DFT results

crystal; space group; functional; volume [Å³ per atom]
CsVSe2; P-1; DFT-r2SCAN; 35
Al2Ti3B4N3; P-3m1; DFT-PBE; 9
SbNOF6; R3; DFT-r2SCAN; 14
CoLuC2; Amm2; DFT-PBE; 11
EuSO4 (europous sulfate); P21/m; DFT-r2SCAN; 13
PbAl2Te4; I-4; r²SCAN+rVV10; 34
MgAgF3; R-3; DFT-r2SCAN; 13
AlCs3ICl5; F-43m; DFT-PBE; 40
IrPtO4; I41md; DFT-r2SCAN; 11
EuTaO4 (europium tantalate); C2/c; DFT-r2SCAN; 13
VI2Br; Cmcm; r²SCAN+rVV10; 33
PbPt3Ho3Ge2; P-62m; DFT-PBE; 21